initially bare α-Al2O3(0001), after replacing 5.1 O per nm² by 2 Br each, reaction O(surface) + 2 HBr(g) → 2 Br(surface) + H2O(g), 1.37 nm² cell by HSE06//r2SCAN+rVV10 (remark: not checked against measurements; a rebuilt layer, which a real surface needn't reach) -> mean ΔE<sub>rxn</sub> from zero up to this coverage -0.58 eV, mean reaction energy between 2.9 nm⁻² and this coverage 0.56 eV
initially unpassivated aluminum (111) surface with oxygen adsorbed to an areal density of 1.2 atoms/nm², reaction O(g) → O(surface), periodic surface cell, 0.83 nm² in area by r2SCAN+rVV10 (remark: this method missed its lab check) -> mean ΔE<sub>rxn</sub> from zero up to this coverage -7.40 eV
wurtzite ZnO(0001), hydroxylated (5.6 bridging OH nm⁻²), after HF uptake of 7.4 nm⁻², reaction HF(g) → HF(surface, split or whole), periodic surface cell, 1.08 nm² in area by HSE06//r2SCAN+rVV10 (remark: not checked against measurements; a rebuilt layer, which a real surface needn't reach; the polar slab has an unscreened field) -> mean ΔE<sub>rxn</sub> from zero up to this coverage -1.22 eV, mean reaction energy between 5.6 nm⁻² and this coverage -0.51 eV
α-quartz SiO2(0001) with 9.7 geminal silanols per nm², after adsorbing 5.6 HF per nm², reaction HF(g) → HF(surface, split or whole), 1.44 nm² cell by HSE06//r2SCAN+rVV10 (remark: not checked against measurements) -> mean ΔE<sub>rxn</sub> from zero up to this coverage -0.59 eV, mean reaction energy between 4.2 nm⁻² and this coverage -0.41 eV